Computed values

compound	symmetry	theory	remark	ω<sub>max</sub>(Γ) [cm-1]
Cd<sub>2</sub>MgSeTe<sub>2</sub>	P3m1	PET-OMAD-S (machine-learned potential)	without LO-TO splitting	286